DFT results

PET-OMat-S+D3(BJ) (machine-learned potential) gives a neutral interstitial Cu atom in Ga₃Al₃P₄As₂ in P4̄m2, no. 115 (24-atom host supercell, chemical potentials taken from the elemental phases) a ΔEf of 1.57 eV.